DFT results

compound, method, remark, result
ZnSe(110)/Gd2Ti2O7(110), r2SCAN+rVV10, -, W_sep 0.506 J m-2; shortest interatomic distance across the interface 1.95 angstrom; interface dipole Δ 1.27 eV
Mg(0001)/CaF2(111), r2SCAN+rVV10, this method failed a lab check: work of separation, W_sep 0.296 J m-2
Rh(111)/NbN(001) (rock salt type) interface, r2SCAN+rVV10, -, "W_sep 3.61 J m-2; min(W_sep, 2γ_metal) 3.61 J m-2; Young contact angle θY 69.3 deg; equilibrium interface separation deq 2.15 angstrom"
PdCoO2(0001)/Nb3Ge(111), r2SCAN+rVV10, -, W_sep 5.04 J m-2; shortest interatomic distance across the interface 2.48 angstrom; Φ(PdCoO2) − Φ(Nb3Ge) 1.04 eV
Sr3SiO5(110)/CdP2(010), r2SCAN+rVV10, -, W_sep 1.32 J m-2; shortest interatomic distance across the interface 2.19 angstrom; interface dipole Δ -1.86 eV
F-43m GaAs(110) on Immm Na2PtO2(001), r2SCAN+rVV10, -, W_sep 0.362 J m-2; shortest interatomic distance across the interface 3.14 angstrom; interface dipole Δ 1.11 eV
rhombohedral LaAlO3(10-14)/YScO3(100), r2SCAN+rVV10, -, W_sep 3.31 J m-2; shortest interatomic distance across the interface 1.91 angstrom; interface dipole Δ 0.158 eV
Ru(0001)/TiSi2(111) [Fddd], r2SCAN+rVV10, -, W_sep 4.23 J m-2; shortest interatomic distance across the interface 2.24 angstrom; Φ(Ru) − Φ(TiSi2) 0.532 eV